{"compound": "L12 Fe3Ni", "system": "(111) surface plane, 6.0 Å thick film", "method": "PBEsol", "work function [eV]": 5.1}